DFT results

r2SCAN+rVV10 predicts that SrSn5Te7 (space group Cmcm) has a mean Bader atomic volume of strontium of 21.1 Å3, a mean Bader atomic volume of tin of 24.5 Å3 and a mean Bader atomic volume of tellurium of 39.8 Å3.
r2SCAN predicts that IrNiZr2 (space group P2_1/m) has an atomic volume of 17.5 Å³/atom.